- Si [Fd-3m], ordered alloy formed by replacing 1 out of every 32 Si atoms with Sn, I-43m Si31Sn cell, zero net charge, [111] tensile loading, transverse and shear stresses relaxed: RPBE (remark: not checked against measurements; earlier instabilities weren't tested) ideal strength in tension (first peak of the true stress vs. strain curve) 17.5 GPa, engineering tensile strain at peak stress 17.5 %, ideal tensile strength change (σ_alloy − σ_host)/σ_host -4.8 %
- hexagonal GaN [P63mc], wurtzite phase, tensile loading in the [0001] direction under 8 GPa constant confining pressure, remaining stresses relaxed, stress and strain measured from the hydrostatically compressed state: GGA-PBEsol (remark: not checked against measurements) ideal strength in tension (first peak of the true stress vs. strain curve) 43.8 GPa, engineering tensile strain at peak stress 16.3 %
- AlN [P63mc], ordered alloy formed by replacing 1 out of every 8 Al atoms with Mn, wurtzite phase, neutral Al7MnN8 cell with P3m1 symmetry, under uniaxial tensile stress in the [0001] direction: GGA-PBEsol (remark: not checked against measurements; earlier instabilities weren't tested) ideal strength in tension (first peak of the true stress vs. strain curve) 38.5 GPa, engineering tensile strain at peak stress 17.5 %, ideal tensile strength change (σ_alloy − σ_host)/σ_host -6.4 %
- Σ7 (321)[-111] symmetric tilt grain boundary in fcc Al, mode I loading normal to the GB, 0 K, lateral lattice clamped, bicrystal with 52 sites, narrowest span 4.9 Å, interboundary distance 14 Å, 450 eV cutoff: r2SCAN meta-GGA (remark: not checked against measurements; usually a few % past an instability) highest normal stress reached in ideal tensile deformation 9.4 GPa
- cubic Cu [Fm-3m], uniaxial tension along [100] superimposed on a constant hydrostatic pressure of 8 GPa, other stress components relaxed, stress and strain relative to the hydrostatic state: RPBE (remark: not checked against measurements; in r2SCAN an instability sets in before the peak) ideal strength in tension (first peak of the true stress vs. strain curve) 29.8 GPa, engineering tensile strain at peak stress 40 %
- Ni substituting for W at the Σ9 (114)[1-10] symmetric tilt grain boundary in bcc W, 34-site bicrystal (narrowest width 4.5 Å, GBs 13 Å apart) with one Ni per 0.21 nm² of GB, stretched normal to the GB plane at 0 K with the lateral cell vectors frozen: RPBE (remark: not checked against measurements; usually a few % past an instability) highest normal stress reached in ideal tensile deformation 26.5 GPa
- cubic Mo [Im-3m], under [211] uniaxial tensile stress: r2SCAN meta-GGA (remark: this method missed its lab check) ideal strength in tension (first peak of the true stress vs. strain curve) 28.2 GPa, ideal strength to Young's modulus ratio 0.096
- GaAs [F-43m], ordered alloy formed by replacing 1 out of every 8 As atoms with C, F-43m Ga8As7C cell, zero net charge, [111] tensile loading, transverse and shear stresses relaxed: HSE06 on r2SCAN geometries (remark: not checked against measurements; a rough estimate, from a coarse k-mesh; earlier instabilities weren't tested) ideal strength in tension, estimated at the strain where the r2SCAN stress peaks 11.8 GPa
- cubic TiN [Fm-3m], under [100] uniaxial tensile stress: r2SCAN meta-GGA (remark: this method missed its lab check; in r2SCAN an instability sets in before the peak) ideal strength in tension (first peak of the true stress vs. strain curve) 34.1 GPa, ideal strength to Young's modulus ratio 0.058
- cubic GaP [F-43m], under [110] uniaxial tensile stress: GGA-PBEsol (remark: the same calculation in r2SCAN missed its lab check) ideal strength in tension (first peak of the true stress vs. strain curve) 15.5 GPa
- cubic Ge [Fd-3m], under [221] uniaxial tensile stress: GGA-PBEsol (remark: the same calculation in r2SCAN missed its lab check) ideal strength in tension (first peak of the true stress vs. strain curve) 12.2 GPa
- cubic Rh [Fm-3m], under [110] uniaxial tensile stress: GGA-PBEsol (remark: the same calculation in r2SCAN missed its lab check) ideal strength in tension (first peak of the true stress vs. strain curve) 22.3 GPa
- tetragonal MoSi2 [I4/mmm], C11b phase, under uniaxial tensile stress along [101]: r2SCAN meta-GGA (remark: this method missed its lab check; in r2SCAN an instability sets in before the peak) ideal strength in tension (first peak of the true stress vs. strain curve) 37.5 GPa, ideal strength to Young's modulus ratio 0.075
- Ru [P63/mmc], in tension along [10-10], other stresses relaxed: RPBE (remark: the same calculation in r2SCAN missed its lab check) ideal strength in tension (first peak of the true stress vs. strain curve) 36.2 GPa
- cubic RuAl [Pm-3m], under [211] uniaxial tensile stress: GGA-PBEsol (remark: the same calculation in r2SCAN missed its lab check; in r2SCAN an instability sets in before the peak) ideal strength in tension (first peak of the true stress vs. strain curve) 26.5 GPa
- InSb [F-43m], in tension along [110], other stresses relaxed: GGA-PBEsol (remark: the same calculation in r2SCAN missed its lab check) ideal strength in tension (first peak of the true stress vs. strain curve) 5.91 GPa